Crystal & Symmetry & System & Method & Result \\
\hline
(010) triclinic intermetallic Pt₇Cu₄ surface & P1̄ & 4.6 Å film & vdW-DF-cx & density of states within about 0.2 eV of the Fermi level 1.245 states/eV per atom \\
MgCrO3 & R-3 & - & r2SCAN meta-GGA & density of states within about 0.2 eV of the Fermi level 0.459 states/eV per atom; spin polarisation near the Fermi level 100 %; largest spin moment on one atom 1.886 μB \\
MnFeAs & P-62m & (10-10) surface, 21.4 Å film & HISS & density of states within about 0.2 eV of the Fermi level 0.254 states/eV per atom; spin polarisation near the Fermi level 22.04 %; largest spin moment on one atom 4.125 μB \\
LiYbPb & P-6m2 & (11-20) surface, 4.8 Å film & HSE06 hybrid DFT & density of states within about 0.2 eV of the Fermi level 0.588 states/eV per atom \\
rhombohedral indium aluminum telluride InAlTe₃ & R3m & sheet, 1 layer & optB86b-vdW & density of states within about 0.2 eV of the Fermi level 0.338 states/eV per atom \\
(110) tetragonal intermetallic La₄Sc surface & I4/mmm & 7.7 Å film & r2SCAN meta-GGA & density of states within about 0.2 eV of the Fermi level 1.784 states/eV per atom \\
(110) orthorhombic cesium uranium gold selenide CsUAuSe₃ surface & Cmcm & 12.0 Å film & DFT-LDA & density of states within about 0.2 eV of the Fermi level 1.500 states/eV per atom; spin polarisation near the Fermi level 100 %; largest spin moment on one atom 1.944 μB \\
(101̄0) hexagonal intermetallic NpIrSn surface & P6̄2m & 12.6 Å film & DFT-LDA & density of states within about 0.2 eV of the Fermi level 2.798 states/eV per atom; spin polarisation near the Fermi level 81.65 %; largest spin moment on one atom 3.409 μB \\